Calculated properties

According to PET-OMat-S (machine-learned potential), Bi1 Ir1 Y1 [P-62m] has a C44 of 47.42 GPa, a Poisson's ratio (Voigt–Reuss–Hill average) of 0.316, an aggregate compressional wave velocity V_P of 3.737 km/s, a shear sound speed (polycrystalline) of 1.940 km/s and a Θ_D (elastic) of 228.2 K.

At the optB86b-vdW level, substitutional Pt on the Ge site (Pt_Ge) in chalcopyrite zinc germanium arsenide [I-42d] (1 in 8) (remark: doubtful: it includes the strain energy of another functional's geometry) shows a substitution energy of 0.8 eV.

According to PBEsol+SOC, Al3 Ga2 Mg3 Pd1 [P31m] has an electronic DOS in a window of about ±0.4 eV centered on the Fermi energy of 0.354 states/eV per atom.

At the LDA level, AuSb [Pnma] shows an electronic DOS in a window of about ±0.4 eV centered on the Fermi energy of 0.366 states/eV per atom.

According to r2SCAN, the neutral N interstitial (N_i) in Pd1 V2 [P4/nmm] (24-atom cell) has a max. displacement of host atoms of 0.325 angstrom.

According to PBEsol, Fe4 Ga3 V1 [I4/mmm] has an electronic DOS in a window of about ±0.4 eV centered on the Fermi energy of 0.923 states/eV per atom, a spin polarization around the Fermi energy of -30.34 % and a highest spin moment of any atom of 0.309 μB.

At the HISS+SOC level, the (100) surface of Cs2SnCl3Br [I4mm] (8.2 Å film) shows a valence band maximum below the vacuum level of 5.4 eV.

According to r²SCAN+D3(BJ)-ATM, substitutional C on the O site (C_O) (5-fold site) in orthorhombic yttrium orthoaluminate (1 in 24) (remark: doubtful: it includes the strain energy of another functional's geometry) has a substitution energy of 9.4 eV.

According to r2SCAN, a (111)-oriented Al1 Y3 surface [Pm-3m] (8.2 Å film) has a computed band gap of 0.0 eV.

According to HSE06, a (100) slab of C5 Ta2 Zr3 (about 14 Å thick ({211} on the underlying cubic axes), with Mo for the outermost Ta) has an electronic DOS in a window of about ±0.2 eV centered on the Fermi energy of 0.251 states/eV per atom.

At the HSE06 level, a (110) slab of Hf5 In3 (about 11 Å thick ({100} on the underlying cubic axes)) shows a WF of 4.0 eV.

At the r²SCAN+D3(BJ) level, a sheet of ZrVSe4 [P2/m] (1 layer) shows a formation enthalpy of -1.1 eV per atom.

At the HSE06 level, a (11-20)-oriented F6 Li2 Nb1 surface [P-31m] (9.9 Å film) shows a computed band gap of 0.0 eV.

According to r2SCAN, Hf5 Zn1 [Cmmm] has an electronic DOS in a window of about ±0.4 eV centered on the Fermi energy of 0.949 states/eV per atom.

According to r2SCAN, Cr substituting for Si in Si2CN4 [Pc] (1 in 8) (remark: doubtful: two programs disagree under PBEsol) has a highest spin moment of any atom of 1.904 μB.

At the HISS level, a (001)-oriented Co5 Mn6 Pt1 surface [Immm] (18.2 Å film) shows a computed band gap of 0.0 eV.

At the PET-OMAD-S (machine-learned potential) level, a neutral missing Mo atom (v_Mo) (next to 4 Al, 9 Mo and 1 Ti) in Al2 Mo5 Ti1 [R-3m] (32-atom cell, from the pure elements) shows a defect formation enthalpy ΔH_f of 1.4 eV.

At the r²SCAN+SOC level, neutral W on the Mo site (W_Mo) (next to 8 Mo) in Mo8 W1 [I4/mmm] (27-atom cell) shows an electronic DOS in a window of about ±0.4 eV centered on the Fermi energy of 0.569 states/eV per atom.

At the SevenNet-0 (machine-learned potential) level, substitutional Sc on the Ta site (Sc_Ta) (4-fold site) in S7 Ta2 Te1 W2 [P1] (1 in 4) (remark: doubtful: it includes the strain energy of another functional's geometry) shows a substitution energy of -0.7 eV.

According to r2SCAN, substitutional Br on the Cl site (Br_Cl) in a sheet of Cl1 Li1 O2 (1 in 8) has a substitution energy of 0.1 eV.

According to PBEsol, a (10-10)-oriented In3 Ni1 Rh2 Y3 surface [P-62m] (12.8 Å film) has a WF of 3.4 eV.

At the LDA level, gamma-germanium(IV) nitride (remark: doubtful: it includes the strain energy of another functional's geometry) shows a formation enthalpy of -0.3 eV per atom. Experiment gives Ge3N4 (phase not stated) a formation enthalpy of -68.2 kJ/mol (298 K).

At the HSE06 level, a (10-10)-oriented Ge1 Sc2 Se1 surface [R-3m] (4.4 Å film) shows an electronic DOS in a window of about ±0.2 eV centered on the Fermi energy of 0.276 states/eV per atom.

According to DD-r²SCANH, Sb substituting for Si in petedunnite (CaZnSi2O6) [C2/c] (1 in 8) has a computed E_LUMO − E_HOMO of 3.415 eV, a net spin magnetisation per cell of 1 μB and a highest spin moment of any atom of 0.211 μB.

According to v2-sregTM, substitutional Si on the Ga site (Si_Ga) in θ-CuGa2 (25% Si) has an electronic DOS in a window of about ±0.4 eV centered on the Fermi energy of 0.255 states/eV per atom.

At the PBEsol level, a (11-20)-oriented Pd1 Sr1 Te1 surface [P-6m2] (6.9 Å film) shows a specific surface energy of 0.8 J/m².

According to r2SCAN, Au1 Sn2 [C2/c] has a formation enthalpy of 0.0 eV per atom. When Au1 Sn2 (Pbca) is measured, the formation enthalpy is -10.14 kcal/mol, or -0.1466 eV/atom (298.15 K).

At the r2SCAN level, neutral P on the As site (P_As) (site 2 of 3) in Al2 As3 In4 P3 [R3] (24-atom cell, from the pure elements) shows a defect formation enthalpy ΔH_f of -0.1 eV.

At the LDA level, Bi substituting for Te (next to 3 Ga) in a sheet of In2Ga4Te3S3 (1 in 9) (remark: doubtful) shows a WF of 5.5 eV.

According to PBEsol, NiSbO2 [C2221] has a bulk modulus B_0 of 85 GPa.

According to PBEsol, substitutional Pb on the Sn site (Pb_Sn) in Hf1 Rh6 Sn1 [P4/mmm] (1 in 4) has an electronic DOS in a window of about ±0.4 eV centered on the Fermi energy of 0.941 states/eV per atom.

At the r2SCAN level, Ti4TlIn3Sn4 [Cm] shows an electronic DOS in a window of about ±0.4 eV centered on the Fermi energy of 0.536 states/eV per atom.